Simulation summary

SrY3Bi4 (Pm-3m) was studied in r2SCAN, where its density equals 7.46 g/cm³, its energy above competing phases equals 88 meV/atom, its cohesive energy equals 3.93 eV/atom and its states at Fermi level equals 0.33 per eV per atom.
Within r2SCAN+rVV10, tantalum diphosphide (C2/m) is found to have a density of 8.49 g/cm³, an energy above competing phases of -58 meV/atom, a cohesive energy of 5.92 eV/atom and a states at Fermi level of 0.05 per eV per atom. As measured, it has a density of 8.521 g/cm³ (X-ray).
Zr6TcAs2 (P-62m) was studied in r2SCAN, where its density equals 7.35 g/cm³, its cohesive energy equals 5.88 eV/atom and its states at Fermi level equals 0.943 per eV per atom.
Within r2SCAN, platinum diarsenide (Pa-3) is found to have a density of 10.56 g/cm³, an energy above competing phases of -328 meV/atom and a cohesive energy of 4.40 eV/atom. Experiment gives PtAs2 (Pa-3) a density of 10.58 g/cm³ (sperrylite, natural crystal).
Within r2SCAN, LiIr (P-6m2) is found to have a density of 12.48 g/cm³, a cohesive energy of 4.61 eV/atom and a states at Fermi level of 0.54 per eV per atom.
Within r2SCAN, MoSi2-type Zr2Pd (I4/mmm) is found to have a density of 7.99 g/cm³, an energy above competing phases of -35 meV/atom, a cohesive energy of 5.65 eV/atom and a states at Fermi level of 0.61 per eV per atom. Experimentally, Zr2Pd (amorphous) has a density of 7.84 g/cm³ (melt-spun metallic glass, nominal composition).
V2In7C (R-3m) was studied in r2SCAN, where its density equals 7.34 g/cm³, its cohesive energy equals 3.51 eV/atom and its states at Fermi level equals 0.46 per eV per atom.
SrPb3 (Pm-3m) was studied in r2SCAN, where its density equals 9.40 g/cm³, its energy above competing phases equals 8 meV/atom, its cohesive energy equals 3.01 eV/atom and its states at Fermi level equals 0.25 per eV per atom.